DFT results

HISS+SOC run on C4H9Cl2F3O3PSeSb (space group P21/c), cell parameters taken from C4H9Cl2F3O3PSSb finished: effective mass of electrons = 1.78 m0
DFT (PBEsol) run on Cr3Pd (space group Pm-3n) finished: volume per atom = 12.2 A^3/atom
DFT-LDA run on Ir3Cr (space group P63/mmc), uniaxial [0001] strain of +1.5% (remark: doubtful) finished: volume per atom = 13.2 A^3/atom
DFT (PBEsol) run on CrLiCs2H6 (space group P-3m1), spins antiparallel between neighbouring (10-11) planes finished: volume per atom = 16.3 A^3/atom